CuP2 [P21/c], (111) surface
functional: r²SCAN+rVV10
surface energy: 0.96 J/m²